Task: estimate the r2SCAN meta-GGA result for C on Si's site next to Sc on Si's site in 4H-SiC [P63mc] (4H polytype, charge -1, C1 symmetry, atom: the defect's C, with 4 C as neighbours).
Answer: on-site force constant along the stiffest axis (all other atoms fixed) 24.6 eV/Å², middle eigenvalue of the on-site force-constant matrix with all other atoms held fixed 19.9 eV/Å² and minimum principal value of the onsite force-constant tensor Φ_ii (all other atoms clamped) 19.5 eV/Å²